DFT results

formula & case & functional & remark & result \\
\hline
a-SiO₂ slab with 4.1 surface OH per nm² & reaction O-H* + MoO2Cl2 → O-MoO2Cl* + HCl at a full inhibitor layer of phenylphosphonic acid (bound by PhPO3H2 + OH* → PC6H6O3* + H2O; 3.4 per nm²), less one molecule per cell,, 1.45 nm² supercell & r²SCAN+rVV10 & one patch of a glass that a learned potential made; the slab has a lower form & atoms-in-molecules (AIM) charge of the reacting O atom at the transition state -1.46 e; atoms-in-molecules (AIM) charge of the reacting H atom at the transition state 0.40 e; atoms-in-molecules (AIM) charge of the reacting Mo atom at the transition state 2.62 e; atoms-in-molecules (AIM) charge of the reacting Cl atom at the transition state -0.37 e \\
a-HfO₂ slab with 6.7 surface OH per nm² & reaction O-H* + HfCl4 → O-HfCl3* + HCl at a full inhibitor layer of CF3C2H4SH (bound by CF3C2H4SH + OH* → C3H4SF3* + H2O; 3.3 per nm²), less one molecule per cell,, 1.19 nm² supercell & r²SCAN+rVV10 & one patch of a glass that a learned potential made & atoms-in-molecules (AIM) charge of the reacting O atom at the transition state -1.26 e; atoms-in-molecules (AIM) charge of the reacting H atom at the transition state 0.47 e; atoms-in-molecules (AIM) charge of the reacting Hf atom at the transition state 2.48 e; atoms-in-molecules (AIM) charge of the reacting Cl atom at the transition state -0.52 e \\
amorphous Al2O3 with 7.2 OH per nm² & reaction O-[C8H11O2Si]* + MoCl5 → O-MoCl4* + [C8H11O2Si]Cl at a full inhibitor layer of trimethoxy(phenyl)silane (bound by SiPh(OMe)3 + H* → SiC8H11O2* + CH4O; 1.8 per nm²), 1.11 nm² cell & r²SCAN+rVV10 & an unconfirmed saddle; one patch of a glass that a learned potential made; the slab has a lower form & atoms-in-molecules (AIM) charge of the reacting O atom at the transition state -1.01 e; atoms-in-molecules (AIM) charge of the reacting Si atom at the transition state 3.12 e; atoms-in-molecules (AIM) charge of the reacting Mo atom at the transition state 2.21 e; atoms-in-molecules (AIM) charge of the reacting Cl atom at the transition state -0.74 e \\
bare TiN(100) & reaction [C6H6O3P]* + Ru(tmm)(CO)3 → [C6H6O3P]Ru(tmm)(CO)2* + CO (Ru(tmm)(CO)3 = tricarbonyl(trimethylenemethane)ruthenium) at a full inhibitor layer of phenylphosphonic acid (bound by PhPO3H2 → PC6H6O3* + ½ H2; 4.5 per nm²), less one molecule per cell,, 1.78 nm² cell & r²SCAN+rVV10 & - & atoms-in-molecules (AIM) charge of the reacting O atom at the transition state -1.47 e; atoms-in-molecules (AIM) charge of the reacting Ru atom at the transition state 0.89 e; atoms-in-molecules (AIM) charge of the reacting C atom at the transition state 1.14 e \\
hydroxylated h-La₂O₃(0001) with 10.0 OH nm⁻² & reaction Ru(tmm)(CO)3 → RuC7H6O3* (in which the surface's O-H bond parts; Ru(tmm)(CO)3 = tricarbonyl(trimethylenemethane)ruthenium) at a full inhibitor layer of aniline (bound by aniline + OH* → C6H6N* + H2O; 3.3 per nm²), 1.20 nm² supercell & r²SCAN+rVV10 & the inhibitors move aside, over an unknown barrier; the slab has a lower form; the surface has many forms, and lower ones may exist & atoms-in-molecules (AIM) charge of the reacting O atom at the transition state -1.17 e; atoms-in-molecules (AIM) charge of the reacting H atom at the transition state 0.58 e; atoms-in-molecules (AIM) charge of the reacting C atom at the transition state 1.05 e \\
bare Ru(0001) & reaction RuO4 → RuO3* + O* at a full inhibitor layer of (dimethylamino)dimethyl(octyl)silane (bound by SiMe2(nOct)(NMe2) → SiC12H28N* + ½ H2; 1.9 per nm²), less one molecule per cell,, 1.57 nm² cell & r²SCAN+rVV10 & the reference layer relaxed to a lower form & atoms-in-molecules (AIM) charge of the reacting O atom at the transition state -0.92 e \\
amorphous MoO3 with 4.1 OH per nm² (a model of molybdenum's native oxide), carrying the product of Mo(cht)(CO)3 → Mo(cht)(CO)2* + CO & reaction Mo(cht)(CO)2* + H2 → MoH(cht)(CO)2* + H* (with that H on an atom that held the fragment), 1.46 nm² supercell & r²SCAN+rVV10 & one patch of a glass that a learned potential made; the precursor's own reaction is doubtful; the reference surface relaxed to a lower form; the surface rearranged as it relaxed & atoms-in-molecules (AIM) charge of the reacting O atom at the transition state -1.07 e; atoms-in-molecules (AIM) charge of the reacting Mo atom at the transition state 1.66 e \\
amorphous WO₃ with 4.1 OH/nm² (model of the native oxide on W) & reaction O-[C5H13O2Si]* + HfCl4 → O-HfCl3* + [C5H13O2Si]Cl at a full inhibitor layer of trimethoxy(propyl)silane (bound by Si(nPr)(OMe)3 + H* → SiC5H13O2* + CH4O; 2.0 per nm²), less one molecule per cell,, 1.46 nm² supercell & r²SCAN+rVV10 & an unconfirmed saddle; one patch of a glass that a learned potential made & atoms-in-molecules (AIM) charge of the reacting O atom at the transition state -1.11 e; atoms-in-molecules (AIM) charge of the reacting Si atom at the transition state 3.12 e; atoms-in-molecules (AIM) charge of the reacting Hf atom at the transition state 2.55 e; atoms-in-molecules (AIM) charge of the reacting Cl atom at the transition state -0.68 e \\
amorphous TiO₂ with 4.1 OH/nm² after O-H* + Ru(cymene)(chd) → O-Ru(cymene)(chd·H)* & reaction Ru(cymene)(chd·H)* + H2 → RuH(cymene)(chd·H)* + H* (with that H on an atom that held the fragment, and then RuC16H24 leaves to the gas), 1.46 nm² supercell & r²SCAN+rVV10 & one patch of a glass that a learned potential made & atoms-in-molecules (AIM) charge of the reacting O atom at the transition state -1.01 e; atoms-in-molecules (AIM) charge of the reacting Ru atom at the transition state 0.86 e \\
bare W(110) & reaction C5H7N2* + H2O → IMe + OH* at a full inhibitor layer of 1,3-dimethylimidazol-2-ylidene (bound by IMe → C5H7N2* + ½ H2; 3.4 per nm²), 1.48 nm² cell & r²SCAN+rVV10 & other bonds change too & atoms-in-molecules (AIM) charge of the reacting O atom at the transition state -1.21 e; atoms-in-molecules (AIM) charge of the reacting H atom at the transition state 0.50 e \\
hydroxylated rutile SnO2(110), with 4.7 terminal OH and 4.7 bridging OH per nm² & reaction O-H* + Ru(tmm)(CO)3 → O-Ru(CO)3(tmm·H)* (Ru(tmm)(CO)3 = tricarbonyl(trimethylenemethane)ruthenium) at a full inhibitor layer of (dimethylamino)trimethylsilane (bound by SiMe3(NMe2) + H* → SiC3H9* + C2H7N; 2.3 per nm²), less one molecule per cell,, 1.29 nm² cell & r²SCAN+rVV10 & sensitive to the slab's thickness & atoms-in-molecules (AIM) charge of the reacting O atom at the transition state -1.24 e; atoms-in-molecules (AIM) charge of the reacting H atom at the transition state 0.29 e; atoms-in-molecules (AIM) charge of the reacting Ru atom at the transition state 0.95 e; atoms-in-molecules (AIM) charge of the reacting C atom at the transition state -0.23 e \\
wurtzite CoO(0001) with 5.7 bridging OH per nm² (a model of cobalt's native oxide) & reaction O-H* + Ru(tmm)(CO)3 → O-Ru(CO)3(tmm·H)* (Ru(tmm)(CO)3 = tricarbonyl(trimethylenemethane)ruthenium) at a full inhibitor layer of butylphosphonic acid (bound by BuPO3H2 → PC4H10O3* + H*; 2.8 per nm²), less one molecule per cell,, 1.40 nm² cell & r²SCAN+rVV10 & the reference layer relaxed to a lower form & atoms-in-molecules (AIM) charge of the reacting O atom at the transition state -1.22 e; atoms-in-molecules (AIM) charge of the reacting H atom at the transition state 0.25 e; atoms-in-molecules (AIM) charge of the reacting Ru atom at the transition state 0.96 e; atoms-in-molecules (AIM) charge of the reacting C atom at the transition state -0.18 e \\
a-Si₂N₂O with mixed termination (1.7 NH₂ + 3.4 OH + 3.4 NH per nm²) & reaction Ru(dmbd)(CO)3 → Ru(dmbd)(CO)2* + CO (Ru(dmbd)(CO)3 = tricarbonyl(2,3-dimethylbutadiene)ruthenium), 1.18 nm² supercell & r²SCAN+rVV10 & one patch of a glass that a learned potential made; the slab has a lower form & atoms-in-molecules (AIM) charge of the reacting O atom at the transition state -1.46 e; atoms-in-molecules (AIM) charge of the reacting Ru atom at the transition state 0.86 e; atoms-in-molecules (AIM) charge of the reacting C atom at the transition state 1.05 e \\